tetragonal perovskite NbSrO3 (I4/mcm) by r2SCAN meta-GGA -> Sr 4d projected DOS at the Fermi level (states/eV per Sr atom) 0.043, Nb 4d projected DOS at the Fermi level (states/eV per Nb atom) 1.00, O 2p projected DOS at the Fermi level (states/eV per O atom) 0.056
La2Fe25P12 (Pbam) by r2SCAN meta-GGA -> magnetic moment at the La site -0.04 μB